Calculated properties

PBEsol predicts that a neutral Hf-on-Ga antisite in Hf6RuGa2 in P-62m (27-atom cell, from the pure elements) has a formation energy of 1.5 eV.